Simulation summary

r2SCAN+rVV10 predicts that the etch step (*Si)SiI3 + H2O(g) → *SiH + SiI3(OH)(g) (H2O breaking the last Si-Si back bond) on Si(111), with one H on each top Si atom (1.15 nm² cell) has a length of the new Si-H bond in the product of 1.50 Å.